Calculated properties

[r2SCAN+D3] GeSe glass (atomic ratio Ge:Se = 21:79) (remark: a learned potential made the glass): ΔEf = -0.0979 eV per atom
[r²SCAN] Si–O–N glass (36.7 at.% Si, 43 at.% O and 20.3 at.% N) (remark: a learned potential made the glass): ΔEf = -2.197 eV per atom
[r²SCAN] Si20.8Al15.1O64.2 glass (remark: a learned potential made the glass): ΔEf = -2.97 eV per atom
[r²SCAN] Si–Al–Sr–O–N glass (21.6 at.% Si, 9.9 at.% Al, 6.5 at.% Sr, 57.1 at.% O and 5 at.% N) (remark: a learned potential made the glass): ΔEf = -2.892 eV per atom
[r²SCAN] Al22.8Sr12.8Si5.8O58.6 glass (remark: a learned potential made the glass): ΔEf = -3.175 eV per atom
[r2SCAN+D3] amorphous Ge17Te83 (remark: a learned potential made the glass): ΔEf = 0.0778 eV per atom
[r²SCAN] amorphous Al42La37Si21 oxide (remark: a learned potential made the glass): ΔEf = -3.337 eV per atom
[r2SCAN+D3] Ge2Se3 glass (remark: a learned potential made the glass): ΔEf = -0.179 eV per atom
[r²SCAN] amorphous Al50La23Si16Sc11 oxide (remark: a learned potential made the glass): ΔEf = -3.31 eV per atom
[r²SCAN] a-Si0.88La0.12O1.94 (remark: a learned potential made the glass): ΔEf = -3.006 eV per atom
[r2SCAN+D3] SiAsTeSe glass (atomic ratio Si:As:Te:Se = 5:10:45:40) (remark: a learned potential made the glass): ΔEf = 0.000699 eV per atom
[r2SCAN+D3] amorphous Ge25Sb25Te26Se24 (remark: a learned potential made the glass): ΔEf = -0.0414 eV per atom
[r²SCAN] La21.8Si15.2O63 glass (remark: a learned potential made the glass): ΔEf = -3.432 eV per atom
[r2SCAN+D3] GeAsTeS glass (atomic ratio Ge:As:Te:S = 36:19:6.3:38.7) (remark: a learned potential made the glass): ΔEf = -0.106 eV per atom
[r²SCAN] amorphous Si92Ti8 oxide (remark: a learned potential made the glass): ΔEf = -2.922 eV per atom
[r2SCAN+D3] GeAsTeSe glass (atomic ratio Ge:As:Te:Se = 18:42:32.8:7.2) (remark: a learned potential made the glass): ΔEf = 0.0715 eV per atom
[r²SCAN] amorphous Si44Al32La24 oxide (remark: a learned potential made the glass): ΔEf = -3.195 eV per atom
[r²SCAN] amorphous Si69La25Ti6 oxynitride with 40% N (remark: a learned potential made the glass): ΔEf = -2.337 eV per atom
[r²SCAN] Al27.3Y6.6Si5.1O61 glass (remark: a learned potential made the glass): ΔEf = -3.211 eV per atom
[r²SCAN] Si–Y–Mg–Ta–O–N glass (15.2 at.% Si, 11.7 at.% Y, 7.4 at.% Mg, 4.7 at.% Ta, 48.8 at.% O and 12.2 at.% N) (remark: a learned potential made the glass): ΔEf = -2.799 eV per atom
[r2SCAN+D3] SiS glass (atomic ratio Si:S = 18:82) (remark: a learned potential made the glass): ΔEf = -0.312 eV per atom
[r²SCAN] Si–Al–La–O–N glass (19.4 at.% Si, 9.3 at.% Al, 8.6 at.% La, 56.4 at.% O and 6.3 at.% N) (remark: a learned potential made the glass): ΔEf = -2.967 eV per atom
[r²SCAN] amorphous Si94Ti6 oxynitride with 37% N (remark: a learned potential made the glass): ΔEf = -2.135 eV per atom
[r²SCAN] amorphous Si36Sc28Al26Ti10 oxynitride with 25% N (remark: a learned potential made the glass): ΔEf = -2.701 eV per atom
[r2SCAN+D3] GeSiTeSe glass (atomic ratio Ge:Si:Te:Se = 25:8:14.1:52.9) (remark: a learned potential made the glass): ΔEf = -0.185 eV per atom
[r²SCAN] Si23Al9.9La2.5O64.6 glass (remark: a learned potential made the glass): ΔEf = -3.012 eV per atom
[r2SCAN+D3] AsSbSe glass (atomic ratio As:Sb:Se = 15:25:60) (remark: a learned potential made the glass): ΔEf = -0.128 eV per atom
[r²SCAN] Si24.6La5.6Al4.9O64.9 glass (remark: a learned potential made the glass): ΔEf = -3.071 eV per atom
[r²SCAN] Si27.3Sc7.3O65.5 glass (remark: a learned potential made the glass): ΔEf = -3.045 eV per atom
[r²SCAN] Si20.9Al12.4Ti2.1O64.6 glass (remark: a learned potential made the glass): ΔEf = -2.974 eV per atom
[r²SCAN] La16.8Si16.8Ta2.1O64.2 glass (remark: a learned potential made the glass): ΔEf = -3.332 eV per atom
[r²SCAN] Si–Ta–O–N glass (19.2 at.% Si, 15.7 at.% Ta, 39.7 at.% O and 25.4 at.% N) (remark: a learned potential made the glass): ΔEf = -2.087 eV per atom